DFT results

TiAl (space group P4/mmm) (L10 structure, in shear on (111) along [11-2], other stresses relaxed) was studied in DFT (r2SCAN) (remark: run without spin, though a magnetic state lies lower at the highest stress), where its lowest phonon frequency at 10.5% shear strain (small-supercell wavevectors, translational modes excluded, negative if imaginary) equals 2.46 THz.

Within DFT (r2SCAN), Ti<sub>2</sub>AlN (space group P6<sub>3</sub>/mmc) (MAX phase, uniaxial tension along [10-10], all other stress components relaxed) is found to have a lowest phonon frequency at 17.5% tensile strain (small-supercell wavevectors, translational modes excluded, negative if imaginary) of 2.11 THz.